HSE06 predicts that Y at the Ti position adjacent to N at the O position (Y_Ti–N_O) in anatase (TiO2) (lowest-energy structure taken separately for each charge) (remark: an unsure charge correction; the supercell may bias an open shell's anisotropy; not checked against measurements) has a ΔE_form at ε_vol = +1.5% (hydrostatic), q = +1, E_F at VBM of -406 meV, an E_form(ε_biax = +2%) − E_form(ε_biax = 0), (001) plane, q = +1, E_F = E_V of -323 meV and a strain-induced shift in formation energy for the lowest-energy defect orientation, uniaxial stress along [100], +1% strain, q = +1, E_F = E_VBM of -85 meV.